Calculated properties

Compound	System	Method	Remark	Result
Gd-substituted wurtzite Al₀.₇₅Sc₀.₂₅N (2.08% cation-site substitution)	stress-free, Al₃₅Sc₁₂GdN₄₈ SQS supercell, one configuration, monodomain	HSE	not checked against measurements	stiffness matrix element C11 324 GPa; stiffness matrix element C12 145 GPa; stiffness matrix element C13 129 GPa; stiffness matrix element C33 245 GPa; stiffness matrix element C44 103 GPa
ferroelectric orthorhombic (Pca2_1) Hf₀.₅Zr₀.₅O₂ with 1.56% uncompensated oxygen vacancies (per O site)	biaxially strained (-2%) (111) film, one Hf₁₆Zr₁₆O₆₃ special quasi-random supercell, monodomain state, direction 1 the long axis and direction 3 the polar axis, with P measured from fluorite	r²SCAN	not checked against measurements	stiffness matrix element C11 418 GPa; stiffness matrix element C22 410 GPa; stiffness matrix element C33 381 GPa; stiffness matrix element C23 136 GPa; stiffness matrix element C13 130 GPa; stiffness matrix element C12 173 GPa
wurtzite AlN with 8.33% Zn and 8.33% Si on the cation sublattice	(0001) thin film under +2% biaxial strain, one quasirandom Al₄₀Zn₄Si₄N₄₈ supercell, monodomain state	DFT-LDA	not checked against measurements	stiffness matrix element C11 352 GPa; stiffness matrix element C12 115 GPa; stiffness matrix element C13 110 GPa; stiffness matrix element C33 310 GPa; stiffness matrix element C44 116 GPa
wurtzite AlN with B on 8.33% of the cation sites, with the dopants filling adjacent basal planes in turn	stress-free, Al44B4N48 cell, single domain	GGA-PBEsol	not checked against measurements	stiffness matrix element C11 377 GPa; stiffness matrix element C12 134 GPa; stiffness matrix element C13 112 GPa; stiffness matrix element C33 367 GPa; stiffness matrix element C44 114 GPa